Calculated properties

Crystal, Space group, System, Method, Result
BaBiRb, "P6₃/mmc, #194", -, MACE-MPA-0 (machine-learned potential), elastic constant C44 14.12 GPa; Poisson's ratio (Hill average) 0.264; longitudinal speed of sound in a polycrystal 2.554 km/s; transverse speed of sound in a polycrystal 1.447 km/s; elastic Debye temperature 136.4 K
H₅KNa₂Zn, "Immm, #71", -1.5% biaxial strain in the (001) plane, r2SCAN, volume 12.6 Å³ per atom
MgO₄Ti₂, "Fd3̄m, #227", +2% biaxial strain in the (110) plane, PBEsol, computed band gap 0.00 eV
ordered LaZnGe₀.₅Sn₀.₅, "P6̄m2, #187", -, PBEsol, "resistivity times mean free path, ρλ (in the basal plane) 15.08 10⁻¹⁶ Ω m²; resistivity times mean free path, ρλ (along c) 21.69 10⁻¹⁶ Ω m²; Poisson's ratio (Hill average) 0.225; longitudinal speed of sound in a polycrystal 4.478 km/s; transverse speed of sound in a polycrystal 2.668 km/s; elastic Debye temperature 305.4 K"
BiGe₂SbSe₅, "Cm, #8", +0.5% uniaxial strain along [100], evGW@r²SCAN, computed smallest direct gap 0.486 eV
BBr₃, "P6₃/m, #176", -, vdW-DF-cx, lowest optical phonon at the zone centre (negative if imaginary) 37.70 cm⁻¹
Ga₂In₂N₅Y, "Imm2, #44", -, PET-MAD-S 1.6+D3(BJ) (machine-learned potential), bulk modulus 150 GPa
SrLaPt2P2, P-3m1, -, HSE06, density of states within about 0.2 eV of the Fermi level 0.166 states/eV per atom; shear modulus (Hill average) 43.99 GPa; Young's modulus (Hill average) 115.6 GPa; elastic constant C11 198.7 GPa; elastic constant C12 119.3 GPa; elastic constant C13 49.27 GPa